Simulation summary

CsNS$_2$O$_4$F$_2$ (cesium bis(fluorosulfonyl)amide) (P2$_1$/c, #14), (1 0 $\bar{1}$) surface plane, O termination above N, from the bulk band edges | r²SCAN | electron affinity 1.4 eV
scheelite-type calcium molybdate (0 0 1) surface, 2 O termination above CaMo, from the bulk band edges | HSE | ionization potential 8.6 eV
Rb$_2$(OH)Br (P2$_1$/m, #11), $\mathrm{Cl_{O}}$ center | r2SCAN+rVV10 with HSE06 band edges | unpaired electrons (charge +1) 0.00 | unpaired electrons (charge 0) 1 | unpaired electrons (charge -1) 0.00
Te$_4$O$_9$ (R$\bar{3}$, #148), $\mathrm{Vac_{Te}}$ center, Wyckoff site 18f, x = 0.02, y = 0.28, z = 0.58 | r2SCAN+rVV10 with HSE06 band edges (remark: further charges may be stable) | emission width at 300 K (hole capture at charge -4) 0.44 eV